Simulation summary

2H-MoSeS in P63mc by r2SCAN and r2SCAN+rVV10 → refractive indices for light polarised (across c) 3.930, refractive indices for light polarised (along c) 2.522
LiZnPO4 in Pna21, at 300 K by r2SCAN meta-GGA → median free path (heat carriers) 77 nm, median speed (heat carriers) 2.8 km/s, median lifetime (heat carriers) 27 ps